DFT results

| formula | system | method | forming-bond Y–F Wiberg index |
|---|---|---|---|
| second transition state in the aqueous cleavage of the Y-O bond of Y(OH)2(H2O)-OSi(OH)3 (a cluster model of a silicate of Y) by HF2⁻ | 3 further explicit waters, etchant at 1 mol/L, a path on which the metal first binds the new group; at this point: Y-F forms | ωB97M-V/SMD//B3LYP-D4 | 0.13 |